DFT results

| formula | system | method | remark | result |
|---|---|---|---|---|
| an O vacancy near the interface of Al2O3 on Ga-terminated GaAs(001) | 0.1 Å into the amorphous Al2O3 from interface 1, the upper cation-terminated (001) face of GaAs against Al2O3 | TASK | one site in one model; a metastable level in HSE06; includes a wider rearrangement of the stack; the same calculation in HSE06 missed its lab check | Et − Ev (+1/0), GaAs 0.93 eV |
| interface-adjacent H interstitial in the HfO2/GaAs(110) heterostructure | 1.7 Å into the amorphous HfO2 from interface 2, the lower (110) face of GaAs against HfO2, bonded to 1 O at charge +1, bonded to 1 Ga + 1 Hf at charge -1 | HSE06 hybrid DFT | one site in one model; its depth differs with its charge; this method missed its lab check | Et − Ev (+1/-1), GaAs 0.89 eV; E_CBM(GaAs) − ε(+1/-1) 0.36 eV; defect level (+1/-1) above EV of a-HfO2 4.01 eV; thermodynamic transition level (+1/-1), energy below the conduction band minimum of amorphous HfO2 1.54 eV |